First-principles data

At the rVV10 level, neutral V_{Ca} in Sn2CaS5 in Pmmn, No. 59 (32-atom cell, from the pure elements) shows a ΔEf of 6.50 eV.
According to DFT (r2SCAN), neutral V_{Sc} in Pd5ScTe in P4/mmm, No. 123 (28-atom cell, from the pure elements) has a ΔEf of 4.23 eV.
At the OFR2 level, a neutral As vacancy (8-fold site) in Sr2Ag4SbAs3 in P-4m2 (30-atom cell, from the pure elements) (remark: doubtful: it includes the strain energy of another functional's geometry) shows a ΔEf of 0.29 eV.
According to SevenNet-0 (machine-learned potential), neutral V_{Co} in Co2RhNb8Sb4 in I-42m, No. 121 (30-atom cell, from the pure elements) has a ΔEf of 1.52 eV.